Computed values

monoclinic GeSi<sub>2</sub>N<sub>4</sub> [Pm], point defect Ga<sub>Ge</sub> (site 1 of 2), 1/4 substitution by PBEsol (remark: doubtful) -> net spin magnetization integrated over the cell 0.070 Bohr magnetons, highest spin magnetic moment among all atomic sites 0.029 Bohr magnetons
orthorhombic ordered Sn<sub>0.75</sub>Ge<sub>0.25</sub>O<sub>2</sub> [Immm], point defect As<sub>O</sub> (site 3 of 3), 1/16 substitution by PBE (remark: doubtful) -> net spin magnetization integrated over the cell 0.407 Bohr magnetons, highest spin magnetic moment among all atomic sites 0.130 Bohr magnetons
hexagonal Sc<sub>2</sub>O<sub>2</sub>S [P6<sub>3</sub>/mmc], point defect Ti<sub>Sc</sub>, x_Ti = 25% by PBE -> net spin magnetization integrated over the cell 0.955 Bohr magnetons, highest spin magnetic moment among all atomic sites 0.699 Bohr magnetons
monoclinic ordered AlP<sub>0.25</sub>As<sub>0.5</sub>Sb<sub>0.25</sub> [Pm], neutral point defect V<sub>As</sub> (site 2 of 2), 32 atoms per supercell by PBEsol+D3 (remark: doubtful) -> net spin magnetization integrated over the cell 0.489 Bohr magnetons, highest spin magnetic moment among all atomic sites 0.101 Bohr magnetons
orthorhombic Ba<sub>2</sub>OI<sub>2</sub> [Ibam], neutral point defect V<sub>O</sub>, 30 atoms per supercell by r²SCAN+D4 (remark: doubtful: the moment doesn't fit the electron count, so bands are partly filled on this k-mesh) -> net spin magnetization integrated over the cell 0.980 Bohr magnetons, highest spin magnetic moment among all atomic sites 0.025 Bohr magnetons
2H-SiC [P63mc], neutral Li interstitial, 36-atom cell by LDA (remark: doubtful) -> net spin magnetization integrated over the cell 0.002 Bohr magnetons, highest spin magnetic moment among all atomic sites 0.000 Bohr magnetons
monoclinic MgV<sub>2</sub>O<sub>6</sub> [C2/m], neutral point defect v<sub>V</sub>, 27 atoms per supercell by PBEsol -> net spin magnetization integrated over the cell 2.991 Bohr magnetons, highest spin magnetic moment among all atomic sites 0.802 Bohr magnetons
monoclinic Sc<sub>2</sub>O<sub>3</sub> [C2/m], point defect F<sub>O</sub> (4-fold site), 1/18 substitution by HSE06 (remark: doubtful) -> net spin magnetization integrated over the cell 0.252 Bohr magnetons, highest spin magnetic moment among all atomic sites 0.067 Bohr magnetons
hexagonal Ni<sub>3</sub>Zn<sub>2</sub>O<sub>8</sub> [P6<sub>3</sub>mc], neutral point defect V<sub>Zn</sub> (6-fold site), 26 atoms per supercell by WC -> net spin magnetization integrated over the cell 1.999 Bohr magnetons, highest spin magnetic moment among all atomic sites 0.400 Bohr magnetons
trigonal ordered GaTe<sub>0.5</sub>Se<sub>0.25</sub>S<sub>0.25</sub> [P3m1], point defect Si<sub>Ga</sub> (site 3 of 8), x_Si = 12.5% by PBE+D3(BJ) (remark: doubtful) -> net spin magnetization integrated over the cell 0.157 Bohr magnetons, highest spin magnetic moment among all atomic sites 0.017 Bohr magnetons
hexagonal AuLaO<sub>2</sub> [P6<sub>3</sub>/mmc], point defect Pb<sub>La</sub>, 1/8 substitution by PBEsol (remark: doubtful: the moment doesn't fit the electron count, so bands are partly filled on this k-mesh) -> net spin magnetization integrated over the cell 0.775 Bohr magnetons, highest spin magnetic moment among all atomic sites 0.106 Bohr magnetons
rhombohedral ScBiAl<sub>2</sub>O<sub>6</sub> [R3], neutral point defect V<sub>Sc</sub>, 40 atoms per supercell by WC (remark: doubtful: the moment doesn't fit the electron count, so bands are partly filled on this k-mesh) -> net spin magnetization integrated over the cell 2.51 Bohr magnetons, highest spin magnetic moment among all atomic sites 0.133 Bohr magnetons
α-Ga2O3 [R-3c], N substituting for O, 16.7% N by AM05 -> net spin magnetization integrated over the cell 1 Bohr magnetons, highest spin magnetic moment among all atomic sites 0.522 Bohr magnetons
GeSc2Te4, Ga substituting for Ge in a sheet, 1 in 4 by PBEsol (remark: doubtful) -> net spin magnetization integrated over the cell 0.379 Bohr magnetons, highest spin magnetic moment among all atomic sites 0.047 Bohr magnetons
triclinic MoSSe [P-1], point defect Sn<sub>Mo</sub> (site 1 of 2), 1/8 substitution by PBE+D3(BJ) (remark: doubtful: the moment doesn't fit the electron count, so bands are partly filled on this k-mesh) -> net spin magnetization integrated over the cell 1.199 Bohr magnetons, highest spin magnetic moment among all atomic sites 0.237 Bohr magnetons
6H-ZnS, neutral point defect V<sub>Zn</sub> (site 2 of 3), 36 atoms per supercell by LDA (remark: doubtful) -> net spin magnetization integrated over the cell 0.111 Bohr magnetons, highest spin magnetic moment among all atomic sites 0.016 Bohr magnetons